{"formula": "β-Si3N4(0001) slab with 6.0 NH2 and 6.0 NH surface sites per nm²", "case": "reaction N-H* + BMe3 → N-BMe2* + CH4 (first ligand exchange), 1.50 nm² supercell", "xc": "r2SCAN+rVV10", "computed gap of the thin slab with its surface states (before the step) [eV]": 3.70, "computed gap of the thin slab with its surface states (at the transition state) [eV]": 3.90, "computed gap of the thin slab with its surface states (after the step, with any gaseous product gone) [eV]": 3.88}
{"formula": "Ge(111), with one H on each top Ge atom", "case": "etch step (*Ge)3GeH + Br(g) → (*Ge)3Ge• + HBr(g) (Br• taking H), 1.25 nm² cell", "xc": "r2SCAN+rVV10", "remark": "its k-points omit Γ, so the gap may be too wide", "computed gap of the thin slab with its surface states (before the step) [eV]": 1.49, "computed gap of the thin slab with its surface states (after the step, with any gaseous product gone) [eV]": 0.58}
{"formula": "Si(100)-(2×1), with one F on each dimer atom", "case": "etch step F2(g) → F (on a further Si) + F (on the site's neighbour Si and the site's own Si), with the surface's Si-Si (the named bond) parted (the first reaction of F2 near the Si-Si back bond of (*Si)2(*SiF)SiF; biaxially strained by -2%), 1.14 nm² cell", "xc": "HSE06-D3(BJ)//r2SCAN+rVV10", "remark": "its electronic state is in doubt; its k-points omit Γ, so the gap may be too wide", "computed gap of the thin slab with its surface states (at the transition state) [eV]": 1.23}
{"formula": "amorphous SiO2 with 4.1 OH per nm²", "case": "etch step (*O)SiF3 + CHF3(g) → *OCHF2 + SiF4(g) (CHF3 breaking the last Si-O back bond; once the site has reacted with 2 HF), at the Si that starts bonded to F at 1.56, F at 1.57, F at 1.57 and O at 1.60 Å, whose 1.60 Å bond breaks, 1.45 nm² cell", "xc": "r2SCAN+rVV10", "remark": "one patch of a glass that a learned potential made; one site of one small amorphous model; the surface is metastable, as it has a lower form", "computed gap of the thin slab with its surface states (before the step) [eV]": 6.43, "computed gap of the thin slab with its surface states (after the step, with any gaseous product gone) [eV]": 6.26}
{"formula": "bare (010) surface of β-Ga2O3", "case": "etch step *GaF + HF(g) → *GaF-F + H (on 1 O), where F is shared with Ga (HF splitting its H-F bond; once the site has reacted with 1 HF), 1.37 nm² surface cell", "xc": "HSE06-D3(BJ)//r2SCAN+rVV10", "remark": "the molecule first splits at other atoms; the saddle covers only a later part of the step; the surface is metastable, as it has a lower form", "computed gap of the thin slab with its surface states (at the transition state) [eV]": 3.04}
{"formula": "(100)-oriented Si0.5Ge0.5 with a 2×1 surface whose dimer atoms each carry one F", "case": "etch step (*Ge)(*Si)(*SiF)GeF + H(g) → (*Ge)(*Si)GeHF + *SiF• (H• breaking the Ge-Si dimer bond, from the Ge side), at a site with one Ge that starts bonded to F at 1.75, Si at 2.40, Si at 2.47 and Ge at 2.44 Å, whose 2.47 Å bond breaks, 1.22 nm² cell", "xc": "r2SCAN+rVV10", "remark": "its k-points omit Γ, so the gap may be too wide; one random arrangement of the alloy", "computed gap of the thin slab with its surface states (before the step) [eV]": 1.41}
{"formula": "bare (11-20) face of AlN", "case": "neutral Sb atom on N's site, 1.07 nm² supercell", "xc": "r2SCAN+rVV10", "remark": "includes a rearrangement of the surface; its k-points omit Γ, so the gap may be too wide", "computed gap of the thin slab with its surface states (with Sb in the top atomic layer) [eV]": 3.17, "computed gap of the thin slab with its surface states (with Sb in the second atomic layer) [eV]": 2.20}
{"formula": "α-Al2O3(0001) bearing 15.3 bridging OH per nm² (hydroxylated)", "case": "reaction O-H* + (O)2SiH2* → (O)3SiH* + H2 (later ligand exchange; following O-H* + SiH2Cl2 → O-SiH2Cl* + HCl and then O-H* + O-SiH2Cl* → (O)2SiH2* + HCl; the grafted Si is bonded to two O of the surface), 1.37 nm² supercell", "xc": "r2SCAN+rVV10", "computed gap of the thin slab with its surface states (before the step) [eV]": 5.23, "computed gap of the thin slab with its surface states (at the transition state) [eV]": 4.47, "computed gap of the thin slab with its surface states (after the step, with any gaseous product gone) [eV]": 5.40}
{"formula": "clean (-111) face of m-HfO2", "case": "reaction InMe3 → InMe2* + Me* (dissociative adsorption), 1.31 nm² supercell", "xc": "HSE06-D3(BJ)//r2SCAN+rVV10", "computed gap of the thin slab with its surface states (before the step) [eV]": 5.62, "highest occupied level of the slab (before the step, relative to vacuum) [eV]": -7.55, "lowest unoccupied level of the slab (before the step, relative to vacuum) [eV]": -1.94, "computed gap of the thin slab with its surface states (with the products adsorbed) [eV]": 4.25}
{"formula": "AlN(0001), with OH on three in four of the top Al atoms and H2O on the rest", "case": "etch step *Al + *OH + HCl(g) → *Al-Cl + H2O(g) (HCl turning OH into H2O), 1.00 nm² cell", "xc": "HSE06-D3(BJ)//r2SCAN+rVV10", "remark": "one edge is a state of the slab's back; the polar slab has an unscreened field; the surface is metastable, as it has a lower form", "computed gap of the thin slab with its surface states (before the step) [eV]": 4.01, "highest occupied level of the slab (before the step, relative to vacuum) [eV]": -7.56, "lowest unoccupied level of the slab (before the step, relative to vacuum) [eV]": -3.55}
{"formula": "pristine GaAs(110)", "case": "etch step *GaCl + Cl2(g) → *GaCl-Cl + Cl (on 1 As), where Cl is shared with Ga (Cl2 splitting its Cl-Cl bond; once the site has reacted with 1 Cl2), 1.35 nm² surface cell", "xc": "HSE06-D3(BJ)//r2SCAN+rVV10", "remark": "its k-points omit Γ, so the gap may be too wide; the molecule first splits at other atoms; the saddle covers only a later part of the step", "computed gap of the thin slab with its surface states (at the transition state) [eV]": 1.98}
{"formula": "hydroxyl-covered monoclinic ZrO2(001) bearing 7.5 μ-OH per nm²", "case": "etch step HBr(g) → Br (on 1 Zr) + H (on 1 O) (HBr splitting its H-Br bond, starting over Zr and O), 1.07 nm² surface cell", "xc": "r2SCAN+rVV10", "computed gap of the thin slab with its surface states (before the step) [eV]": 4.39, "computed gap of the thin slab with its surface states (with the products adsorbed) [eV]": 3.80}